Calculated properties

HSE06 hybrid DFT run on monoclinic HfO2 (space group P21/c, no. 14), P replacing O, 3-fold Hf-coordinated O site, mean distance 2.08 Å, total magnetic moment 0 μB for q = +7 and 1 μB for q = +6 (remark: it has rearranged away from the named sites; one charge is never the lowest (negative U); an unsure charge correction; such energies were too low in their lab check) finished: vertical emission energy for radiative electron capture at charge state +7 = 1.31 eV, vertical photoionization energy for electron emission from charge state +6 = 5.22 eV